Simulation summary

Compound & Space group & System & Functional & Result & experiment \\
\hline
yttrium sulfide (Y$_{2}$S$_{3}$) & Fddd, #70 & in the Sc$_{2}$S$_{3}$ lattice & GGA-PBEsol & strong-absorption onset (α = 10 μm⁻¹) 1.731 eV; reflectance at 589 nm 32.15 %; n(589 nm) 3.361; extinction coefficient κ (λ = 589 nm) 0.893; n(193 nm) 2.499; extinction coefficient κ (λ = 193 nm) 1.439 & unstrained Y2S3 (P21/m): refractive index 2.61 (at 589 nm, only one index listed) \\
Ni-Fe-Co compound Ni$_{3}$Fe$_{2}$Co$_{3}$ & Pm, #6 & - & MEAM (force field) & Voigt–Reuss–Hill shear modulus 89.06 GPa; aggregate Young's modulus Y (VRH) 235.6 GPa; highest Γ-point phonon frequency of the simulation cell 418.3 cm^-1; ν$_{H}$ 0.323; speed of sound (longitudinal, polycrystalline) 6.319 km s⁻¹; v$_{t}$ (polycrystal) 3.235 km s⁻¹ & - \\
Zn2CdTe3 & Cmc21 & - & HSE & volume 31.0 Å³/atom & - \\
CSe2 & Pa-3 & - & r²SCAN+rVV10 & theoretical bandgap 2.61 eV & - \\